{"compound": "W2As3S4", "space_group": "P312", "method": "G0W0@r2SCAN (with r2SCAN's spin-orbit coupling added)", "theoretical minimum direct band gap (G0W0+SOC) [eV]": 1.90, "smallest vertical gap minus band gap by single-shot GW including spin-orbit effects [eV]": 0.50}
{"compound": "CsTlSe2H2", "space_group": "I4/m", "method": "G0W0@r2SCAN (with r2SCAN's spin-orbit coupling added)", "theoretical minimum direct band gap (G0W0+SOC) [eV]": 3.08, "smallest vertical gap minus band gap by single-shot GW including spin-orbit effects [eV]": 0.00}
{"compound": "ordered Hf0.5Zr0.5SiO4", "space_group": "I-4m2", "method": "G0W0@r2SCAN (with r2SCAN's spin-orbit coupling added)", "theoretical minimum direct band gap (G0W0+SOC) [eV]": 7.85, "smallest vertical gap minus band gap by single-shot GW including spin-orbit effects [eV]": 0.39}
{"compound": "Sr3SiN3", "space_group": "R-3", "method": "G0W0@r2SCAN (with r2SCAN's spin-orbit coupling added)", "theoretical minimum direct band gap (G0W0+SOC) [eV]": 0.65, "smallest vertical gap minus band gap by single-shot GW including spin-orbit effects [eV]": 0.07}